Calculated properties

Q: What does LAK on r2SCAN geometries give for an O atom (bonded to 3 Ga; 3.17 Å from the defect) at interstitial H (charge -1; as H on metal; nearest metals Zn at 1.7 Å, In at 1.9 Å, Zn at 2.7 Å, In at 2.9 Å and Ga at 3.3 Å) in a-InGaZnO4 (remark: such values missed their lab check; a learned potential made the glass; usually not the lowest form at this charge; includes a lasting rearrangement of the glass)?
A: The NQCC C_Q for ¹⁷O is 4.51 MHz.